First-principles data

[DFT-PBEsol] AuCu3-type YSn3, (111)-oriented surface, 13.4 Å film: average nearest-neighbour interatomic distance = 3.138 Å, vertical distance between the film's topmost and bottommost nuclei = 10.84 Å, minimum nearest-neighbour distance = 3.098 Å
[PBE+D3(BJ)] ε-InSe (P-6m2), sheet, 2 layers: average nearest-neighbour interatomic distance = 2.661 Å, thickness t measured between outermost atomic centres = 13.70 Å, average spacing between adjacent layers = 8.323 Å